Computed values

compound & case & method & remark & result \\
\hline
F-saturated diamond(111) surface with each top C bearing one F & etch step (*C)3CF + F(g) → (*C)2CF2 + *C• (F• breaking the C-C back bond), 0.88 nm² surface cell & HSE06-D3(BJ)//r2SCAN+rVV10 & not checked against measurements; its electronic state is in doubt & reaction energy from the separated reactants to the product 4.81 eV \\
(111) surface of palladium carrying 1.0 Cl per nm² on the terrace & etch step *PdCl + *Cl → PdCl2(g) (the Pd is an adatom, and takes Cl from the terrace), 1.05 nm² surface cell & rev-vdW-DF2//r2SCAN+rVV10 & not checked against measurements; its electronic state is in doubt; the open-shell product is less sure & energy of reaction with the products at infinite separation 3.51 eV; product desorption energy 3.80 eV \\
reaction Zr(MeCp)2(CH3)* → Zr(MeCp)(CH3)* + (MeCp)* on Si-terminated ZrSi2(021) (axes c < a < b) & - & RPBE//rev-vdW-DF2 & this method puts whole depositions too far uphill & ΔE of reaction with adsorbates at infinite separation -0.31 eV \\
H$_{2}$O$_{2}$ decomposition (H$_{2}$O$_{2}$* → 2 OH*) on Rh(111) predosed with 1.9 EtCp per nm² & surface cell area 1.57 nm² & rev-vdW-DF2 & not checked against measurements & ΔE of reaction with adsorbates at infinite separation -2.84 eV \\
reaction C2H5* → C2H4* + H* on Al-terminated Al3Ta(110) precovered with 4.3 C2H5 per nm² & surface cell area 1.4 nm² & optB88-vdW//rev-vdW-DF2 & not checked against measurements & ΔE of reaction with adsorbates at infinite separation 0.37 eV \\
surface reaction PH(ads) → H(ads) + P(ads) on Si-terminated Mo$_{5}$Si$_{3}$(110) & - & rev-vdW-DF2 & not checked against measurements & ΔE of reaction with adsorbates at infinite separation -0.66 eV \\
Mo(NH$_{3}$)P(PF$_{3}$)* → Mo(NH$_{3}$)(PF$_{3}$)* + P* on the Mo/N-terminated β-Mo$_{2}$N(001) surface & - & rev-vdW-DF2 & this method puts whole depositions too far uphill & ΔE of reaction with adsorbates at infinite separation 0.49 eV \\
SiH$_{3}$Cl* → SiH$_{2}$Cl* + H* step on a CoSi(100) slab with Co/Si termination and 1.3 iPr-amd per nm² already adsorbed & 1.56 nm² cell, iPr-amd: N,N'-diisopropylacetamidinate & rev-vdW-DF2 & not checked against measurements; it may split as it lands & ΔE of reaction with adsorbates at infinite separation -0.29 eV \\
hydrogenated amorphous silicon carbonitride (SiCN:H) with 21% H (modelled as Si46N32C26H28) & reaction Si-C + H2 → Si-H + H-C of one molecule with one Si-C bond, at one 1.9 Å bond picked as typical, with the attacked Si bonded to 3 N and 1 C, and the leaving C to 1 H and 3 Si at angles of 87°, 123° and 136° to the bond & r2SCAN on r2SCAN+rVV10 geometries & the same calculation in r2SCAN+rVV10 missed its lab check on reaction energies; the glass is a bond-switching model; this glass's gap and easiest reactions may be those of defects & E(product) − E(empty glass) − E(free molecule) 2.20 eV \\
the reaction cyclo[C(CH2CH3)(SiI)CHCHCHCH]* → (EtCp)* + SiI* on Co/Si-terminated CoSi2(110) & - & r2SCAN+rVV10//rev-vdW-DF2 & not checked against measurements & ΔE of reaction with adsorbates at infinite separation -0.59 eV \\
MoOBr(ads) → MoBr(ads) + O(ads) on Si-terminated Mo$_{3}$Si(110) at an O precoverage of 8.9 nm⁻² & surface cell area 1.35 nm² & r2SCAN+rVV10//rev-vdW-DF2 & this method puts whole depositions too far uphill; the surface itself rearranges; the layer rearranges into a lower form than its reference; the layer has a lower arrangement that the search missed & ΔE of reaction with adsorbates at infinite separation 0.08 eV \\
hydroxylated (0001) surface of α-Al$_{2}$O$_{3}$ with a bridging OH density of 15.3 nm⁻² & etch step *Al + *OH + HF(g) + HF(g) → *Al-F + HF(g) + H2O(g) (HF turning OH into H2O, with a second HF as the proton's relay), 1.37 nm² surface cell & RPBE//r2SCAN+rVV10 & not checked against measurements; a surface atom is also pulled from its site & net reaction energy including product desorption, relative to the separated reactants 0.87 eV; energy of the adsorbed product state with respect to the separated reactants -0.04 eV \\
reaction TaH(NH3)Cp2* → TaHCp2* + NH3* on N-terminated ε-TaN(10-11) & - & RPBE//rev-vdW-DF2 & this method puts whole depositions too far uphill; an adsorbate's ring lies on the surface, and has nearly left its metal & ΔE of reaction with adsorbates at infinite separation -1.45 eV \\
Al(CH$_{3}$)BrCl* → AlBrCl* + CH$_{3}$* on aluminum-terminated D0₂₃-phase ZrAl$_{3}$(110) & - & optB88-vdW//rev-vdW-DF2 & this method puts whole depositions too far uphill & ΔE of reaction with adsorbates at infinite separation 0.32 eV \\
surface step Co(acac)3* + O* → Co(acac)2* + CH$_{3}$C(O)$_{2}$CHC(CH$_{3}$)O* on the cobalt (0001) surface & acac: acetylacetonate & rev-vdW-DF2 & this method puts whole depositions too far uphill & ΔE of reaction with adsorbates at infinite separation 0.31 eV \\
H-Ge(111) surface with each top Ge atom singly terminated & etch step (*Ge)GeHCl2 → *GeCl + GeHCl(g) (GeHCl leaving), 1.25 nm² surface cell & HSE06-D3(BJ)//r2SCAN+rVV10 & r2SCAN+rVV10 missed its lab check on desorption & reaction energy (products separated) 1.88 eV; desorption energy of the gas-phase product 0.69 eV \\
reaction Ni(CO)* → Ni* + CO* on Ni/Si-terminated NiSi(010) (axes b < a < c) & - & r2SCAN+rVV10//rev-vdW-DF2 & this method puts whole depositions too far uphill & ΔE of reaction with adsorbates at infinite separation 0.52 eV \\
dissociation SiH$_{3}$CH$_{3}$* → SiH$_{2}$CH$_{3}$* + H* on the mixed Ru/Si-terminated RuSi(110) surface (CsCl structure) precovered with 3.1 PF$_{3}$ per nm² & surface cell area 0.97 nm² & optB88-vdW//rev-vdW-DF2 & not checked against measurements; it may split as it lands & ΔE of reaction with adsorbates at infinite separation -0.17 eV \\
clean (001) surface of silicon with 2×1 periodicity & reaction B2H6(g) → BH3* + BH3* (dissociative adsorption; the two halves go to opposite ends of two neighbouring dimers) at whichever two nearby dimer atoms give the lowest path (bare Si and bare Si), 2.36 nm² surface cell & r2SCAN+rVV10 & not checked against measurements & reaction energy relative to the separated reactants -1.37 eV \\
non-crystalline GeSe & reaction Ge-Se + HCl → Ge-Cl + H-Se of one molecule with one Ge-Se bond, at one 2.48 Å bond picked for a low product, with the attacked Ge bonded to 2 Se and 2 Ge, and the leaving Se to 2 Ge at an angle of 86° to the bond & r2SCAN+rVV10 & this method missed its lab check on reaction energies; a learned potential made the glass; other bonds change too; the molecule splits at another bond first & E(product) − E(empty glass) − E(free molecule) -0.15 eV \\
H transfer to the surface (SiH$_{4}$* → SiH$_{3}$* + H*) on the Si-terminated NiSi$_{2}$(111) slab with a preadsorbed Cl layer of 9.5 atoms nm⁻² & surface cell area 1.15 nm² & r2SCAN+rVV10//rev-vdW-DF2 & not checked against measurements; the surface itself rearranges; the layer rearranges into a higher form than its reference, and a lower one may exist & ΔE of reaction with adsorbates at infinite separation 0.45 eV \\
CH$_{3}$CH(a) → CH$_{3}$C(a) + H(a) on the Al-terminated (10-11) face of Ni$_{2}$Al$_{3}$ & - & rev-vdW-DF2 & not checked against measurements & ΔE of reaction with adsorbates at infinite separation -0.39 eV \\
elementary step CH$_{3}$CH$_{2}$CH$_{3}$* → CH$_{3}$CHCH$_{3}$* + H* on the Al/Cu-terminated θ-CuAl$_{2}$(101) surface & - & RPBE//rev-vdW-DF2 & not checked against measurements & ΔE of reaction with adsorbates at infinite separation 0.50 eV \\
hydroxylated α-cristobalite SiO$_{2}$(101) with 4.9 single silanols per nm² & etch step (*O)3SiF + HF(g) + NH3(g) → (*O)2SiF2 + *OH + NH3(g) (HF breaking the Si-O back bond, with NH3 as the proton's relay), 1.63 nm² surface cell & rev-vdW-DF2//r2SCAN+rVV10 & not checked against measurements & net reaction energy including product desorption, relative to the separated reactants 0.20 eV; ΔE$_{rxn}$ (separated reactants → separated products, most favourable site found) -0.36 eV; energy of the adsorbed product state with respect to the separated reactants -0.41 eV \\